Computed values

DFT-PBEsol run on CaTlO6Cl (P312) finished: lowest zone-centre optic mode frequency (negative when imaginary) = -44.33 cm-1
DFT-PBEsol run on InSbSe2 (R-3m) finished: lowest zone-centre optic mode frequency (negative when imaginary) = 57.02 cm-1
DFT-r2SCAN run on wolframite-type magnesium wolframate (P2/c) finished: lowest zone-centre optic mode frequency (negative when imaginary) = 97.70 cm-1
DFT-r2SCAN run on ScTaO4 (C2/m) finished: lowest zone-centre optic mode frequency (negative when imaginary) = 71.21 cm-1
DFT-r2SCAN run on GaAl3N4 (P-43m), (001) plane strained biaxially by +1.5% finished: lowest zone-centre optic mode frequency (negative when imaginary) = 247.4 cm-1, isotropic average of the lattice thermal conductivity tensor at 300 K = 116.5 W/m-K, in-plane (⊥ c) lattice thermal conductivity at 300 K = 117.3 W/m-K, phonon thermal conductivity along the c-axis at 300 K = 115.0 W/m-K, average κ_L at 300 K (isotopically pure) = 121.9 W/m-K
DFT-PBEsol run on VCrW (I4mm) finished: lowest zone-centre optic mode frequency (negative when imaginary) = 214.5 cm-1
HISS run on gamma''-NbNi3, uniaxially strained by +1% along [110] finished: lowest zone-centre optic mode frequency (negative when imaginary) = 190.9 cm-1
DFT-PBEsol run on Sc6Cr2InS3 (C2/m) (remark: not the ground state) finished: lowest zone-centre optic mode frequency (negative when imaginary) = 38.95 cm-1
DFT-r2SCAN run on MgYCuP2 (P3m1) finished: lowest zone-centre optic mode frequency (negative when imaginary) = 93.31 cm-1, isotropic average of the lattice thermal conductivity tensor at 300 K = 2.528 W/m-K, in-plane (⊥ c) lattice thermal conductivity at 300 K = 3.044 W/m-K, phonon thermal conductivity along the c-axis at 300 K = 1.497 W/m-K, average κ_L at 300 K (isotopically pure) = 2.549 W/m-K
HISS run on SrCuAgGeS3Se (P1) (remark: doubtful: this method may have relaxed the cell to another structure than the given one) finished: lowest zone-centre optic mode frequency (negative when imaginary) = 34.45 cm-1
PET-OMat-S (machine-learned potential) run on B2 NiMn (Pm-3m), under uniaxial strain of +1.6% in the [110] direction, other dimensions fixed finished: lowest zone-centre optic mode frequency (negative when imaginary) = 228.8 cm-1
DFT-HSE06 run on Sr2IrH5 (I4mm), +1.2% uniaxial strain along [001] finished: lowest zone-centre optic mode frequency (negative when imaginary) = 111.4 cm-1